{"compound": "amorphous In-Zn oxide (In:Zn = 1:3)", "system": "Zn atom (neighbours O at 1.93, 2.04, 2.12 and 2.15 Å; H at 1.77 Å; nearest metal Zn at 2.66 Å; 1.77 Å from the defect) at interstitial H (charge -1; as H on metal; nearest metals Zn at 1.8 Å, Zn at 1.9 Å, In at 2.1 Å, Zn at 2.9 Å and Zn at 3.0 Å)", "method": "HSE06 ΔSCF on r2SCAN geometries", "remark": "not checked against measurements; a learned potential made the glass; usually not the lowest form at this charge; without the cell's charged background, about 0.2 eV higher per unit of positive charge", "core-level Zn 2p binding-energy shift (relative to its element's mean in the defect-free film) [eV]": -0.14}
{"compound": "GaN", "system": "Sb-on-Ga substitution (Sb_{Ga}), charge +1, spin 1/2, about C3v symmetry, nucleus: N with 3 Ga at 1.97 Å and 1 Sb at 2.07 Å, 3.44 Å from the atom with the most spin, mean of 3 alike", "method": "PBEsol on HSE06 geometries", "isotropic ¹⁴N hyperfine coupling a [MHz]": 59.1, "axial ¹⁴N hyperfine coupling b (A∥ = a + 2b) [MHz]": 6.03, "quadrupole coupling eQVzz/h of ¹⁴N [MHz]": 1.02, "net spin on the atom (in its Voronoi cell) [electrons]": 0.128}
{"compound": "gas-phase dissociation Co(CO)(NO)(SMe2)⁻ → Co(CO)(NO)⁻ + Me2S", "method": "ωB97M-V//ωB97X-D3(BJ)", "remark": "not checked against measurements; spin-contaminated", "dissociation energy at 0 K [eV]": 0.20}
{"compound": "NO adsorbed on Si-terminated IrSi(011) (axes b < a < c)", "method": "detailed balance with unit sticking on r2SCAN+rVV10//rev-vdW-DF2", "remark": "the same calculation in rev-vdW-DF2 missed its lab check on binding energies", "log10 of the desorption rate constant in s⁻¹ (200 °C)": 1.8, "log10 of the desorption rate constant in s⁻¹ (300 °C)": 4.4, "log10 of the desorption rate constant in s⁻¹ (400 °C)": 6.3}